hexagonal Sb2Si3O9 (P6_3/m, No. 176)
functional: r2SCAN+D4
formation energy: -2.48 eV per atom

tetragonal Ho-Zr-Pt compound HoZrPt6 (P4/mmm, No. 123)
functional: r2SCAN meta-GGA
formation energy: -1.15 eV per atom

CdIn2GeAs4 (I-42m)
functional: HSEsol
formation energy: -0.23 eV per atom

monoclinic Ba4CaCu2Cr4F28 (C2, No. 5)
functional: r2SCAN+U
formation energy: -3.27 eV per atom

monoclinic indium sulfide (InS2) (C2/m, No. 12)
functional: r2SCAN+rVV10
formation energy: -0.57 eV per atom

tetragonal lanthanum tin selenide (La5SnSe4) (I4/m, No. 87)
functional: r2SCAN+rVV10
formation energy: -2.02 eV per atom

CoNiAs (P-62m)
functional: r2SCAN meta-GGA
formation energy: -0.14 eV per atom

tetragonal lanthanum zinc oxide (La2ZnO2) (I4/mmm, No. 139)
functional: r2SCAN meta-GGA
formation energy: -2.49 eV per atom

tetragonal uranium nickel copper silicide (UNiCuSi2) (I-4m2, No. 119)
functional: r2SCAN meta-GGA
formation energy: -0.55 eV per atom

tetragonal strontium indium nitride (SrInN) (P4/nmm, No. 129)
functional: r2SCAN meta-GGA
formation energy: -0.61 eV per atom

KMo(AsO4)2 (C2/m)
functional: r2SCAN+U
formation energy: -1.69 eV per atom

α-sodium molybdate
functional: HSE06 hybrid DFT
formation energy: -2.07 eV per atom
experimental value: formation enthalpy -364 kcal/mol (298 K)